ZrMo3S5Te3 (P3m1, #156) / DFT-LDA / electronic density of states near the Fermi level (within about 0.4 eV): 0.301 states/eV per atom / largest local spin magnetic moment μ_spin: 0.001 μ_B
PdSiTe (Pca21, #29) / SOGGA / electronic density of states near the Fermi level (within about 0.4 eV): 0.195 states/eV per atom / shear modulus (VRH average): 52.46 GPa / polycrystalline Young's modulus (Hill): 137.3 GPa / polycrystalline Poisson's ratio ν (Hill average): 0.309 / longitudinal acoustic velocity (polycrystalline average): 5.021 km s⁻¹ / S-wave velocity of the polycrystalline material: 2.642 km s⁻¹
Sc2HfZr3Zn6 (I4mm), -2% biaxial strain in the (001) plane / HSE06 hybrid DFT / electronic density of states near the Fermi level (within about 0.4 eV): 0.502 states/eV per atom
Ca3Mn2CoRu3Sb6 (F222) / WC (remark: doubtful) / electronic density of states near the Fermi level (within about 0.4 eV): 0.663 states/eV per atom / spin polarisation of the electronic states near the Fermi level: -6.49 % / largest local spin magnetic moment μ_spin: 2.917 μ_B